Calculated properties

| crystal | space group | functional | result |
|---|---|---|---|
| CaMg$_{4}$Pd | Cmcm | DFT (r2SCAN) | heat of formation -0.3 eV per atom |
| scheelite-type lanthanum arsenate | - | DFT (r2SCAN) | calculated density 5.77 g/cm^3; E$_{hull}$ (compound itself excluded from the hull) 8 meV per atom; crystal binding energy relative to isolated atoms 5.63 eV per atom |